First-principles data

## chalcopyrite AgAlTe2, temperature: 600, bands: hse06, carriers: electrons, doping: 19
strained cells' stresses (r2SCAN+rVV10) results
P-wave modulus (AMSET input): 73 GPa

## YVO4 [I41/amd]
strained cells' stresses (r2SCAN) results
P-wave modulus (AMSET input): 210 GPa

## ottemannite Sn2S3 [Pnma], temperature: 600, carriers: electrons, doping: 19
strained cells' stresses (r2SCAN+rVV10) results
P-wave modulus (AMSET input): 56 GPa

## Cd4ZnSe5 [I-4], temperature: 900, bands: hse06, carriers: electrons, doping: 19
strained cells' stresses (r2SCAN) results
P-wave modulus (AMSET input): 77 GPa

## NaP5 [Pnma]
strained cells' stresses (r2SCAN) results
P-wave modulus (AMSET input): 70 GPa

## CaPb3Te4 [R-3m], temperature: 600, bands: hse06, carriers: holes, doping: 19
strained cells' stresses (r2SCAN+rVV10) results
P-wave modulus (AMSET input): 79 GPa

## AlSiS [R-3m], temperature: 900, bands: hse06, carriers: electrons, doping: 19
strained cells' stresses (r2SCAN+rVV10) results
P-wave modulus (AMSET input): 79 GPa

## Cd2Sn2SbP3 [C2]
strained cells' stresses (r2SCAN+rVV10) results
P-wave modulus (AMSET input): 97 GPa

## Sr5Sn2P6 [Pbam]
strained cells' stresses (r2SCAN+rVV10) results
P-wave modulus (AMSET input): 91 GPa

## Na2ZnSiO4 [Pc], temperature: 600, bands: hse06, carriers: electrons, doping: 19
strained cells' stresses (r2SCAN) results
P-wave modulus (AMSET input): 131 GPa

## Sr2Bi2Te5 [P-3m1], temperature: 600, carriers: electrons, doping: 19
strained cells' stresses (r2SCAN+rVV10) results
P-wave modulus (AMSET input): 59 GPa

## Bi4CdTe7 [P-3m1]
strained cells' stresses (r2SCAN+rVV10) results
P-wave modulus (AMSET input): 55 GPa